First-principles data

[r2SCAN+rVV10] zinc metasilicate (No. 72), Ga-on-Si substitution, 1 in 8: net magnetic moment of the simulation cell (spin only) = 1 μB, maximum local spin moment = 0.410 μB
[DFT-PBEsol] cubic perovskite strontium metasilicate, Sc-on-Sr substitution, 1 in 8 (remark: doubtful): net magnetic moment of the simulation cell (spin only) = 0.481 μB, maximum local spin moment = 0.348 μB
[MS2] Cs2OsO2Cl4 (No. 139), S-on-Cl substitution, 25% S: net magnetic moment of the simulation cell (spin only) = 1 μB, maximum local spin moment = 0.372 μB
[DFT-PBEsol] Rb2MgCdF6 (No. 225), neutral F interstitial, 30-atom cell: net magnetic moment of the simulation cell (spin only) = 1 μB, maximum local spin moment = 0.432 μB